First-principles data

| Compound | Case | Functional | Remark | IR intensity per cell with the field normal to the surface [km/mol] |
|---|---|---|---|---|
| OH-terminated α-cristobalite SiO₂(101) with 4.9 single Si-OH groups per nm² | band of the Ru-C stretch of CH2 bonded to C and Ru (mixed with the skeletal bend at C bonded to three C and Ru; 2 modes per cell) at the reacting site after the step O-H* + Ru(EtCp)(dmpd) → O-Ru(dmpd)* + EtCpH (dmpd = 2,4-dimethylpentadienyl), 1.6 nm² surface cell | r2SCAN+rVV10 | not checked against measurements; the product may have lower forms | 0.7 |
| Si(100)-(2×1), with one H on each dimer atom | band of the Si-C stretch of CH2 bonded to C and Si (one mode per cell) at the reacting site after the step Si-H* + Si(nPr)Cl3 → Si-Si(nPr)Cl2* + HCl, 1.2 nm² cell | PBEsol | not checked against measurements; the product may have lower forms | 6.6 |